{"compound": "low quartz (SiO2)", "system": "copper–germanium complex (Cu_i–Ge_Si), charge +2, spin 1/2, about C1 symmetry, nucleus: Cu with 4 O at 1.88 to 2.24 Å, part of the defect and with the most spin", "method": "DD-PBE0 on HSE06 geometries", "remark": "transition-metal guests' couplings missed their lab check; the orbital term is left out, and may be large", "dipolar ⁶³Cu hyperfine coupling A_dip (A∥ = A_iso + 2A_dip) [MHz]": 317}
{"compound": "cubic BN", "system": "Cu at the B position, charge +1, spin 3/2, about Td symmetry, nucleus: Cu with 4 N at 1.80 Å, part of the defect and with the most spin", "method": "DD-PBE0 on HSE06 geometries", "remark": "transition-metal guests' couplings missed their lab check; the orbital term is left out, and may be large", "dipolar ⁶³Cu hyperfine coupling A_dip (A∥ = A_iso + 2A_dip) [MHz]": 0.00}